DFT results

* In3Ga3As2P3Sb (Pm): HSE03 (remark: doubtful: it includes the strain energy of another functional's geometry) In3Ga3As5Sb–In3Ga3P5Sb mixing energy (Pm endmembers as reference) 3.619 meV atom⁻¹
* monoclinic In3Ga3As4PSb (Pm): DFT-LDA (remark: doubtful: it includes the strain energy of another functional's geometry) In3Ga3As5Sb–In3Ga3P5Sb mixing energy (Pm endmembers as reference) 2.471 meV atom⁻¹